{"compound": "gaseous SnBr3", "system": "name: tin tribromide", "method": "binary-encounter-Bethe (BEB) theory on Hartree-Fock orbitals with an ωB97M-V threshold", "remark": "not checked against measurements", "peak value of the total electron ionisation cross-section Q_ion [Å²]": 15.2, "electron kinetic energy at the ionisation cross-section peak (E_peak) [eV]": 60}
{"compound": "gaseous MoOCl", "system": "name: chlorooxomolybdenum", "method": "binary-encounter-Bethe (BEB) theory on Hartree-Fock orbitals with an ωB97M-V threshold", "remark": "not checked against measurements; Hartree-Fock's electronic state may differ from DFT's", "peak value of the total electron ionisation cross-section Q_ion [Å²]": 8.70, "electron kinetic energy at the ionisation cross-section peak (E_peak) [eV]": 78}
{"compound": "gaseous AsF4", "system": "name: arsenic tetrafluoride", "method": "binary-encounter-Bethe (BEB) theory on Hartree-Fock orbitals with an ωB97M-V threshold", "remark": "not checked against measurements", "peak value of the total electron ionisation cross-section Q_ion [Å²]": 6.23, "electron kinetic energy at the ionisation cross-section peak (E_peak) [eV]": 120}
{"compound": "gaseous TaMe2", "system": "name: dimethyltantalum", "method": "binary-encounter-Bethe (BEB) theory on Hartree-Fock orbitals with an ωB97M-V threshold", "remark": "not checked against measurements; Hartree-Fock's electronic state may differ from DFT's", "peak value of the total electron ionisation cross-section Q_ion [Å²]": 12.3, "electron kinetic energy at the ionisation cross-section peak (E_peak) [eV]": 64}
{"compound": "gaseous GaH(PH3)", "system": "name: hydrido(phosphine)gallium", "method": "binary-encounter-Bethe (BEB) theory on Hartree-Fock orbitals with an ωB97M-V threshold", "remark": "not checked against measurements", "peak value of the total electron ionisation cross-section Q_ion [Å²]": 9.13, "electron kinetic energy at the ionisation cross-section peak (E_peak) [eV]": 58}
{"compound": "gaseous PHF2", "system": "name: difluorophosphine", "method": "binary-encounter-Bethe (BEB) theory on Hartree-Fock orbitals with an ωB97M-V threshold", "remark": "not checked against measurements", "peak value of the total electron ionisation cross-section Q_ion [Å²]": 4.96, "electron kinetic energy at the ionisation cross-section peak (E_peak) [eV]": 97}
{"compound": "gaseous GeEt3", "system": "name: triethylgermanium", "method": "binary-encounter-Bethe (BEB) theory on Hartree-Fock orbitals with an ωB97M-V threshold", "remark": "not checked against measurements", "peak value of the total electron ionisation cross-section Q_ion [Å²]": 20.5, "electron kinetic energy at the ionisation cross-section peak (E_peak) [eV]": 70}
{"compound": "gaseous RhCp(PMe3)", "system": "name: (cyclopentadienyl)(trimethylphosphine)rhodium", "method": "binary-encounter-Bethe (BEB) theory on Hartree-Fock orbitals with an ωB97M-V threshold", "remark": "not checked against measurements; Hartree-Fock's electronic state may differ from DFT's; a ground state's spin is unsure", "peak value of the total electron ionisation cross-section Q_ion [Å²]": 29.4, "electron kinetic energy at the ionisation cross-section peak (E_peak) [eV]": 72}
{"compound": "gaseous AlCl(NiPr2)", "system": "name: chloro(diisopropylamido)aluminium", "method": "binary-encounter-Bethe (BEB) theory on Hartree-Fock orbitals with an ωB97M-V threshold", "remark": "not checked against measurements", "peak value of the total electron ionisation cross-section Q_ion [Å²]": 23.7, "electron kinetic energy at the ionisation cross-section peak (E_peak) [eV]": 72}
{"compound": "gaseous MoCp(OMe)", "system": "name: (cyclopentadienyl)(methoxo)molybdenum", "method": "binary-encounter-Bethe (BEB) theory on Hartree-Fock orbitals with an ωB97M-V threshold", "remark": "not checked against measurements; Hartree-Fock's electronic state may differ from DFT's", "peak value of the total electron ionisation cross-section Q_ion [Å²]": 20.8, "electron kinetic energy at the ionisation cross-section peak (E_peak) [eV]": 74}
{"compound": "gaseous HfCp(NMe2)2", "system": "name: (cyclopentadienyl)bis(dimethylamido)hafnium", "method": "binary-encounter-Bethe (BEB) theory on Hartree-Fock orbitals with an ωB97M-V threshold", "remark": "not checked against measurements; Hartree-Fock's electronic state may differ from DFT's", "peak value of the total electron ionisation cross-section Q_ion [Å²]": 31.3, "electron kinetic energy at the ionisation cross-section peak (E_peak) [eV]": 72}
{"compound": "gaseous HfS2", "system": "name: hafnium disulfide", "method": "binary-encounter-Bethe (BEB) theory on Hartree-Fock orbitals with an ωB97M-V threshold", "remark": "not checked against measurements; Hartree-Fock's electronic state may differ from DFT's", "peak value of the total electron ionisation cross-section Q_ion [Å²]": 13.9, "electron kinetic energy at the ionisation cross-section peak (E_peak) [eV]": 54}
{"compound": "gaseous InH", "system": "name: indium monohydride", "method": "binary-encounter-Bethe (BEB) theory on Hartree-Fock orbitals with an ωB97M-V threshold", "remark": "not checked against measurements", "peak value of the total electron ionisation cross-section Q_ion [Å²]": 5.26, "electron kinetic energy at the ionisation cross-section peak (E_peak) [eV]": 59}
{"compound": "gaseous ZrCl(NH2)3", "system": "name: triamidochlorozirconium", "method": "binary-encounter-Bethe (BEB) theory on Hartree-Fock orbitals with an ωB97M-V threshold", "remark": "not checked against measurements; Hartree-Fock's electronic state may differ from DFT's", "peak value of the total electron ionisation cross-section Q_ion [Å²]": 14.9, "electron kinetic energy at the ionisation cross-section peak (E_peak) [eV]": 76}
{"compound": "gaseous MoO(Me-amd)2", "system": "name: bis(N,N'-dimethylacetamidinato)oxomolybdenum", "method": "binary-encounter-Bethe (BEB) theory on Hartree-Fock orbitals with an ωB97M-V threshold", "remark": "not checked against measurements; Hartree-Fock's electronic state may differ from DFT's", "peak value of the total electron ionisation cross-section Q_ion [Å²]": 34.1, "electron kinetic energy at the ionisation cross-section peak (E_peak) [eV]": 79}
{"compound": "gaseous SiPhF3", "system": "name: trifluoro(phenyl)silane", "method": "binary-encounter-Bethe (BEB) theory on Hartree-Fock orbitals with an ωB97M-V threshold", "remark": "not checked against measurements", "peak value of the total electron ionisation cross-section Q_ion [Å²]": 16.1, "electron kinetic energy at the ionisation cross-section peak (E_peak) [eV]": 88}
{"compound": "gaseous Te(vinyl)Cl", "system": "name: chloro(vinyl)tellurium", "method": "binary-encounter-Bethe (BEB) theory on Hartree-Fock orbitals with an ωB97M-V threshold", "remark": "not checked against measurements", "peak value of the total electron ionisation cross-section Q_ion [Å²]": 12.8, "electron kinetic energy at the ionisation cross-section peak (E_peak) [eV]": 64}
{"compound": "gaseous ZrCl3I", "system": "name: trichloroiodozirconium", "method": "binary-encounter-Bethe (BEB) theory on Hartree-Fock orbitals with an ωB97M-V threshold", "remark": "not checked against measurements; Hartree-Fock's electronic state may differ from DFT's", "peak value of the total electron ionisation cross-section Q_ion [Å²]": 17.4, "electron kinetic energy at the ionisation cross-section peak (E_peak) [eV]": 66}
{"compound": "gaseous AlH(NEtMe)", "system": "name: (ethylmethylamido)hydridoaluminium", "method": "binary-encounter-Bethe (BEB) theory on Hartree-Fock orbitals with an ωB97M-V threshold", "remark": "not checked against measurements", "peak value of the total electron ionisation cross-section Q_ion [Å²]": 14.0, "electron kinetic energy at the ionisation cross-section peak (E_peak) [eV]": 68}
{"compound": "gaseous CF3NF2", "system": "name: pentafluoromethylamine", "method": "binary-encounter-Bethe (BEB) theory on Hartree-Fock orbitals with an ωB97M-V threshold", "peak value of the total electron ionisation cross-section Q_ion [Å²]": 7.37}
{"compound": "gaseous SnMe2(OH)2", "system": "name: dihydroxodimethyltin", "method": "binary-encounter-Bethe (BEB) theory on Hartree-Fock orbitals with an ωB97M-V threshold", "remark": "not checked against measurements", "peak value of the total electron ionisation cross-section Q_ion [Å²]": 12.6, "electron kinetic energy at the ionisation cross-section peak (E_peak) [eV]": 79}
{"compound": "gaseous LaBr2(NH2)", "system": "name: amidodibromolanthanum", "method": "binary-encounter-Bethe (BEB) theory on Hartree-Fock orbitals with an ωB97M-V threshold", "remark": "not checked against measurements; Hartree-Fock's electronic state may differ from DFT's", "peak value of the total electron ionisation cross-section Q_ion [Å²]": 15.9, "electron kinetic energy at the ionisation cross-section peak (E_peak) [eV]": 64}
{"compound": "gaseous BCl2(NEt2)", "system": "name: dichloro(diethylamino)borane", "method": "binary-encounter-Bethe (BEB) theory on Hartree-Fock orbitals with an ωB97M-V threshold", "remark": "not checked against measurements", "peak value of the total electron ionisation cross-section Q_ion [Å²]": 19.9, "electron kinetic energy at the ionisation cross-section peak (E_peak) [eV]": 76}
{"compound": "gaseous Rh(hfac)(cod)", "system": "name: (1,5-cyclooctadiene)(hexafluoroacetylacetonato)rhodium", "method": "binary-encounter-Bethe (BEB) theory on Hartree-Fock orbitals with an ωB97M-V threshold", "remark": "not checked against measurements; Hartree-Fock's electronic state may differ from DFT's", "peak value of the total electron ionisation cross-section Q_ion [Å²]": 38.2, "electron kinetic energy at the ionisation cross-section peak (E_peak) [eV]": 92}